{"formula": "Hf₃VO₈", "sg": "C2/m, #12", "case": "neutral O vacancy (Vac_O) (site 1 of 3), 36-atom simulation cell, with respect to the elemental phases", "xc": "r²SCAN+rVV10", "remark": "doubtful: it includes the strain energy of another functional's geometry", "energy of formation [eV]": 5.10}
{"formula": "SrCu₃O₄", "sg": "Pm3̄n, #223", "case": "neutral Cu vacancy (V_Cu), 32-atom simulation cell, with respect to the elemental phases", "xc": "r²SCAN", "energy of formation [eV]": 0.93}
{"formula": "Pt5InBi", "sg": "P4/mmm", "case": "neutral Pt-on-Bi antisite, 28-atom cell, from the pure elements", "xc": "r²SCAN", "energy of formation [eV]": 1.12}
{"formula": "NbWMo₆", "sg": "P4/mmm, #123", "case": "neutral W-on-Mo antisite defect (W_Mo) (site 1 of 3), 32-atom simulation cell, with respect to the elemental phases", "xc": "HSE", "remark": "doubtful: it includes the strain energy of another functional's geometry", "energy of formation [eV]": -0.06}